Computed values

crystal, space group, case, theory, remark, result
otherwise passivated Si(001)-(2×1):Cl surface, -, "reaction Si(SiH3)4(g) → Si(SiH3)3* + SiH3* (dissociative adsorption) at the two atoms of one dimer (bare Si and bare Si), 2.36 nm² supercell", HSE06-D3(BJ)//r2SCAN+rVV10, not checked against measurements, reactant Ead (negative for exothermic adsorption) -1.40 eV; energy change on forming the product from the separated reactants -2.36 eV
hydrated C₂H₆O₇P₂²⁻ ion in solution, -, "singlet, protonated at alcohol O and phosphoryl O ×2; ligand, in any protonation state: 1-hydroxyethane-1,1-diphosphonate", ωB97M-V/SMD//B3LYP-D4 with no outer waters, -, most negative IAO atomic charge among the donor atoms -1.14 e; partial charge on the most positive H atom from intrinsic atomic orbital analysis 0.421 e
bare α-Al2O3(0001), -, "etch step HF(g) → F (on 1 Al) + H (on 1 O) (HF splitting its H-F bond, starting over Al and O), 1.37 nm² cell", r2SCAN+rVV10, not checked against measurements; no saddle was found, activation barrier relative to the initial state 0.00 eV
Cu1 Ge1 Zr1, #62, "after r2SCAN structural relaxation, unit cell with b < a < c", LAK + Boltzmann transport with a constant mean free path, the same calculation in r2SCAN missed its lab check, nH(295 K) from the magnitude of the mean Hall coefficient 2.32 ×10²² cm⁻³; Hall mobility per nm of mean free path at 295 K 1.35 cm2/V·s
glassy GeO₂, -, "reaction Ge-O + HF → Ge-F + H-O of one molecule with one Ge-O bond, one bond selected for low ETS, r = 1.73 Å, CN(attacked Ge) = 4 O, CN(leaving O) = 2 Ge, θ(Ge–O–Ge) = 130°", PBE0-D3(BJ) on r2SCAN+rVV10 geometries, a learned potential made the glass, computed zone-center band gap of the bare supercell before adding the molecule 6.01 eV; computed zone-centre energy gap of the cell before the neighbouring molecule reacts 5.99 eV
amorphous ternary oxide containing indium and gallium in a mole ratio of 1 to 2, -, "O atom (bonded to 2 In and 2 Ga; to 1 In and 2 Ga without the defect; 3.10 Å from the defect) at an O vacancy holding one H (charge +1; as H on metal; the missing O was bonded to 2 In and 1 Ga; nearest metals Ga at 1.9 Å, In at 2.2 Å, In at 2.4 Å, Ga at 3.0 Å and Ga at 3.4 Å)", LAK on r2SCAN geometries, such values missed their lab check; a learned potential made the glass, nuclear quadrupole coupling constant C_Q of ¹⁷O 4.01 MHz
anatase TiO2 with 4 Sc for Ti and 4 Sb for Ti in 8 formula units, -, "lowest arrangement found, stress-free, space group I-4m2", r2SCAN+rVV10, not checked against measurements, fraction of O character at the top of the valence band 0.98; O character of the CBM 0.58; Sb character of the CBM 0.40
reaction Rh(Me-amd)(CO)2(g) → Rh(s) + 1/2 CH3NC(CH3)NCH2(g) + HCN(g) + 2 CO(g) + CH4(g), -, "Me-amd: N,N'-dimethylacetamidinate", optB88-vdW//rev-vdW-DF2, "this method missed its lab check, putting depositions too far uphill", "reaction energy from total electronic energies 2.52 eV; ΔrG at 200 °C, pi = 1 bar for every gas -0.14 eV; ΔrG at 300 °C, pi = 1 bar for every gas -0.63 eV; ΔrG at 400 °C, pi = 1 bar for every gas -1.12 eV"
zincblende SiGe, -, "P_{Ge}-Sb_{Si} associate, chemically ordered alloy, most stable configuration at every charge state", r2SCAN meta-GGA, not checked against measurements, (+/0) thermodynamic transition level above the valence band edge 0.43 eV; pressure coefficient of ε(+1/0) − EV -5 meV/GPa; d[EC − ε(+1/0)]/dP -12 meV/GPa
reaction Ni(Me-amd)2* → Ni(CH3NC(CH3)NCH2)(Me-amd)* + H* on Ni-terminated δ-Ni2Si(100) (axes b < a < c), -, "Me-amd: N,N'-dimethylacetamidinate", harmonic transition-state theory on r2SCAN+rVV10//rev-vdW-DF2, the same calculation in rev-vdW-DF2 missed its lab check on barriers, "log10 k_fwd (s⁻¹) at 200 °C 5.9; log10 k_fwd (s⁻¹) at 300 °C 7.1; log10 k_fwd (s⁻¹) at 400 °C 8.0; log10 of the reverse rate constant in s⁻¹ at 300 °C, per site at unit coverages 5.9; log10 γ at 300 °C, γ = reaction probability per gas-surface collision 0.0"
Si segregated to the Σ11 (113)[11̄0] symmetric tilt GB in face-centred cubic Al, -, "Al-site substitution, solute areal density 2.52 nm⁻²", PBEsol + Landauer transport, the same calculation in r2SCAN missed its lab check on pure metals' clean boundaries; may not be converged, increase in resistance-area product over the clean boundary 0.010 fΩ m²; resistance-area product 0.300 fΩ m²; R̄ 31.3 %; ballistic Landauer conductance per unit area 1.042 ×10¹⁵ S/m²
beta-Si₃N₄, -, "B_{Si}-C_{Si} associate, lowest formation energy configuration for each q", HSE06 hybrid DFT, the pair may not be bound; not checked against measurements, "P_min (q = -1, EF at VBM), lowest principal value of the elastic dipole tensor Pij (P > 0 for expansion) -30.4 eV; second-largest principal value of the elastic dipole tensor Pij at q = -1 with the Fermi level at the valence band edge (positive sign for expansion) -29.2 eV; largest principal elastic dipole component, q = -1, Fermi level referenced to and set at the VBM (positive sign for lattice dilation) -28.2 eV"
"cleavage of bromine from surface-bound SiBr₂N(CH₃)₂, with SiBrN(CH₃)₂ and Br both staying adsorbed, on NbSi₂(101̄2) terminated by silicon", -, -, r2SCAN+rVV10//rev-vdW-DF2, not checked against measurements, energy of reaction with all species adsorbed separately -0.55 eV
gaseous tetrakis(ethylmethylamido)hafnium (Hf(NEtMe)4), -, "C atom (bonded to 3 H and N; one of 4 alike), isolated gas-phase molecule", r2SCAN+rVV10, -, length of the shortest carbon–hydrogen bond 1.09 Å; longest C-H bond distance 1.10 Å; d_C-N 1.45 Å
bare Ru(0001), -, "Si atom (in Cl2Si; bonded to 2 Cl, and to 3 Ru of the surface) of reacted SiHCl3 (split into Cl2Si (on Ru), H (on Ru) and Cl (on Ru)), coverage 0.99 per nm²", RPBE ΔSCF on r2SCAN+rVV10 geometries, "its lab check passed, but had no case like this; other products may be lower", silicon 2p3/2 electron binding energy below the Fermi level after calibration against a single experimental peak 100.14 eV
wurtzite AlN, #186, "point defect Cr_{Al}, charge state +1, 2 unpaired electrons", DFT (PBEsol), -, on-site force constant of Cr along the softest direction 20.0 eV/Å²; on-site IFC of Cr (intermediate axis) 25.3 eV/Å²; on-site force constant of Cr along the stiffest direction 25.3 eV/Å²
clean Au(111), -, "ordered monolayer of the phosphonic acid C4H11O3P (R-PO(OH)2 → RPO3H* + ½ H2, R = butyl), surface density 3.92 molecules per nm², 2 in each cell", rev-vdW-DF2, this kind of calculation missed its lab check; such changes were mostly too negative; without the herringbone reconstruction, change in work function after coating (Δφ) -1.08 eV
polar Pca2₁ phase of Hf₀.₅Zr₀.₅O₂ with 6.25 cat.% Ti, -, "Hf₁₅Zr₁₅Ti₂O₆₄ SQS (one configuration), (111) film strained biaxially by -2%, collective polarization reversal, anions crossing the cation planes, Pbcm-mediated", DFT-LDA, not checked against measurements, "energy barrier for polarization reversal 115.1 meV per formula unit; energy of the switched state relative to the initial state, with the dopant sites unchanged -2.2 meV per formula unit; switched charge density along c divided by two (Ps) 65.0 μC/cm2"
W on Zr's site in amorphous Zr41Si11N48, -, mean over sites, RPBE on r2SCAN geometries, not checked against measurements; a learned potential made the glass; some hops don't start from their lowest state; some hops differ from the host atom's; sites were chosen for an easy hop of the host's atom, binding energy to a neighboring Zr vacancy (positive = attractive) 0.21 eV; excess activation energy of vacancy-mediated hopping over Zr's own (hop barrier difference less vacancy binding) -0.18 eV
polar Pca2_1 Hf₀.₅Zr₀.₅O₂(111) slab between the (0001) faces of two ruthenium electrodes shorted together, -, "ordered alloy, 6 cation layers thick, Ru (hcp) strained to the film's in-plane lattice, single up-polarized domain, abrupt interfaces, polarization zero at cubic fluorite, top interface enriched by 1/2 O per topmost cation", TASK on r2SCAN+rVV10 geometries, not checked against measurements, top-interface CBO shift from the stoichiometric-interface value 0.48 eV
aqueous [CdCl2(H2O)4], -, "octahedral, singlet", ωB97M-V/SMD//B3LYP-D4 with no outer waters, -, lowest Cd–Cl bond order (Wiberg) 0.23; Cd–Cl Wiberg bond index (highest value) 0.24; Cd–O(water) Wiberg bond order 0.07
homogeneous gas reaction in which BCl₃ and SiH₂I₂ swap ligands to yield BCl₂I and SiH₂ClI, -, -, transition-state theory with Eckart tunneling on ωB97M-V//ωB97X-D3(BJ), not checked against measurements, log₁₀ of the second-order rate constant (cm³ molecule⁻¹ s⁻¹) in the infinite-pressure limit at 100 °C -32.6; log₁₀ of the second-order rate constant (cm³ molecule⁻¹ s⁻¹) in the infinite-pressure limit at 200 °C -28.8; log₁₀ of the second-order rate constant (cm³ molecule⁻¹ s⁻¹) in the infinite-pressure limit at 300 °C -26.3; log₁₀ of the second-order rate constant (cm³ molecule⁻¹ s⁻¹) in the infinite-pressure limit at 400 °C -24.5
methyl-functionalized amorphous SiO₂ (model of SiOCH) with 2.8 Si-CH₃/nm² and 1.4 OH/nm², -, "bis(cyclopentadienyl)ruthenium adsorbed on a full inhibitor layer of butylphosphonic acid (bound by BuPO3H2 + OH* → PC4H10O3* + H2O; 0.7 per nm²), 1.45 nm² supercell", r2SCAN+rVV10, not checked against measurements; one patch of a glass that a learned potential made; the slab may have a lower form, molecular adsorption energy (negative if bound) -0.77 eV
InGaZnO₄ quenched into the amorphous state at 270 K ps⁻¹, -, "O atom (bonded to 2 In, 1 Ga and 1 Zn; 3.24 Å from the defect) at an O vacancy (charge 0; the missing O was bonded to 2 In and 2 Zn; nearest metals Zn at 1.5 Å, Zn at 1.9 Å, In at 1.9 Å, In at 2.4 Å and Ga at 3.5 Å)", HSE06 on r2SCAN geometries, "such values missed their lab check; a learned potential made the glass; the sign means little, as η is near 1", nuclear quadrupole coupling constant C_Q of ¹⁷O -1.76 MHz
the gas-phase ion-pair formation e⁻ + Ru(allyl)I → Ru(allyl)⁺ + I⁻ + e⁻, -, -, PBE0-D3(BJ)//ωB97X-D3(BJ), not checked against measurements, thermochemical threshold at 0 K 6.63 eV
"Zn(CH₃)₂ + SiH₃N(CH₃)₂ → Zn(N(CH₃)₂)(CH₃) + SiH₃CH₃ (ligand exchange, gas phase)", -, -, ωB97X-D3(BJ), -, Zn-N bond length in the first product (bond formed by the reaction) 1.82 Å; Mayer bond index for the Zn-N bond formed in the first product 0.97; partial atomic charge (Hirshfeld) on Zn in product 1 0.50 e; distance between the newly bonded Si and C atoms in the second product 1.87 Å; second-product Mayer bond order for the newly created Si–C bond 1.10; Hirshfeld charge on Si in the second product 0.31 e
"Mo(110), with half a layer of O in threefold hollows (2×1)", -, "reaction SiMe3(NMe2) → C5H14NSi* + H* (by C-H scission, on the surface's metal atoms; SiMe3(NMe2) = (dimethylamino)trimethylsilane), 1.12 nm² cell, gas at 10 Pa", transition-state theory on r2SCAN+rVV10, this method missed its lab check on sticking probabilities, "Arrhenius activation energy for reaction from the adsorbed state (250 °C) 0.36 eV; log10 of the attempt frequency for reaction from the adsorbed state in s⁻¹ at 250 °C 14.7; log10 of the rate constant from the adsorbed state in s⁻¹ at 250 °C 11.2; decadic logarithm of the reverse reaction rate constant, k in s⁻¹, at 250 °C 12.3; decadic logarithm of the reaction probability per incident molecule at 250 °C -0.4"
polar Pca2₁ phase of Hf₀.₅Zr₀.₅O₂ with 6.25 cat.% Gd and compensating vacancies on 1.56% of O sites, -, "one Hf₁₅Zr₁₅Gd₂O₆₃ quasi-random supercell as a single-domain (001) film, equibiaxial strain of -1%, Voigt axes set with 1 on the long axis and 3 on the polarization vector counted from the fluorite structure", DFT (PBEsol), not checked against measurements, elastic modulus C44 82 GPa; elastic modulus C55 81 GPa; elastic modulus C66 119 GPa
bixbyite In2O3, Ia-3, "Mo on In's site, in its lowest form at each charge", HSE06 hybrid DFT, not checked against measurements, "ΔEf (q = +3, EF = E_VBM) at a hydrostatic volume change ΔV/V0 = -1.5% 20 meV; ΔEf (q = +3, EF = E_VBM) at a hydrostatic volume change ΔV/V0 = +1.5% -28 meV; change in defect formation energy at -2% biaxial strain in the (001) plane, most favorable orientation, charge state +3, Fermi level at the VBM 98 meV; change in defect formation energy at +2% biaxial strain in the (001) plane, most favorable orientation, charge state +3, Fermi level at the VBM -4 meV; E_form(ε = -1%) − E_form(ε = 0), uniaxial σ ∥ [110], q = +3, EF = EV, lowest-energy orientation 10 meV; E_form(ε = +1%) − E_form(ε = 0), uniaxial σ ∥ [110], q = +3, EF = EV, lowest-energy orientation -19 meV"
cubic BAs, #216, point defect Moᵢ, DD-RSH-CAM, -, "nearest-neighbour Mo–B distance, charge state +1 2.07 Å; nearest-neighbour Mo–B distance, charge state 0 2.10 Å"
aqueous [Sn(HO2)(OH)4(H2O)]⁻, -, "octahedral, singlet, ligand bound by 1 O, protonated at O; ligand, in any protonation state: peroxide", B3LYP-D4/C-PCM with no outer waters, -, max. harmonic vib. freq. 3796 cm-1
tin at the coincidence-lattice interface of molybdenum (110) with the aluminum-terminated (0001) face of α-phase Al₂O₃, -, "interfacial solute density of one atom per 0.77 nm², 11:4 surface cells in coincidence at 7.1°, Al₂O₃ side strained by 2.4% and -3.9%", r2SCAN meta-GGA, "not checked against measurements; an idealized interface, with no sites tried inside the Al2O3; the cell's two interfaces act on each other across the thin layer", "E_seg,FS (solute, bulk Mo substitutional site to Mo fracture surface, negative if bound) -3.05 eV"